Calculated properties

formula; space group; system; method; solution energy of Cu relative to its pure element [eV]; solution energy of Cu referenced to its chemical potential at saturation [eV]; ΔV per Cu atom [Å3]; heat of solution at saturation minus that from the element [eV]
Zr3Ta2C2N2; P-3m1; Cu at infinite dilution; r2SCAN meta-GGA; 2.13; 2.13; -1.6; 0.00
Sc2Ti6N7; Fm-3m; dilute Cu solute; r2SCAN meta-GGA; 2.80; 2.80; 0.7; 0.00
omega-Hf; -; Cu at infinite dilution; r2SCAN meta-GGA; 0.41; 0.87; -8.1; 0.46
TaVB2; Pbcm; dilute Cu solute; r2SCAN meta-GGA; 1.87; 1.87; 7.8; 0.00